Compound  Functional  Remark  Result
decomposition of chemisorbed or physisorbed CH3C(CH)O to surface-bound CH3CCH and O on Ni/Si-terminated NiSi(111)  r2SCAN+rVV10//rev-vdW-DF2  the same calculation in rev-vdW-DF2 missed its lab check  forward barrier Ea,fwd, referenced to the adsorbed reactant 1.19 eV
decomposition of surface-bound C2H4 to surface-bound CH2CH and hydrogen adatom on Ir(111)  rev-vdW-DF2  this method missed its lab check  forward barrier Ea,fwd, referenced to the adsorbed reactant 0.28 eV; TS energy vs. gas-phase reactant -1.11 eV
elementary step Mo(NH2)I2* → Mo(NH2)I* + I* on β-Mo2N(001) (Mo/N termination)  rev-vdW-DF2  this method missed its lab check; the program warned about an electronic state  forward barrier Ea,fwd, referenced to the adsorbed reactant 0.23 eV
decomposition of surface-bound AlBr3 to surface-bound AlBr2 and bromine adatom on W(110)  rev-vdW-DF2  this method missed its lab check; a pose with a barely broken bond is lower  forward barrier Ea,fwd, referenced to the adsorbed reactant 0.00 eV
reaction C2H5* → CH3CH* + H* on Si-terminated ZrSi2(021) (axes c < a < b)  r2SCAN+rVV10//rev-vdW-DF2  the same calculation in rev-vdW-DF2 missed its lab check  forward barrier Ea,fwd, referenced to the adsorbed reactant 1.14 eV
decomposition of surface-bound NH2 to surface-bound NH and hydrogen adatom on Rh(111)  r2SCAN+rVV10//rev-vdW-DF2  the same calculation in rev-vdW-DF2 missed its lab check; the slab's lower magnetic state isn't used  forward barrier Ea,fwd, referenced to the adsorbed reactant 0.91 eV
N–O bond cleavage in adsorbed NO, leaving N* and O*, on tetragonal MoSi2(112) with Si termination  optB88-vdW//rev-vdW-DF2  the same calculation in rev-vdW-DF2 missed its lab check; the surface itself rearranges  forward barrier Ea,fwd, referenced to the adsorbed reactant 0.12 eV
Ti(CH3CH(CH2)CH3)Cl3(ad) → TiCl3(ad) + CH3CH(CH2)CH3(ad) on Al3Ti(110) (Al-terminated)  r2SCAN+rVV10//rev-vdW-DF2  the same calculation in rev-vdW-DF2 missed its lab check  forward barrier Ea,fwd, referenced to the adsorbed reactant 0.49 eV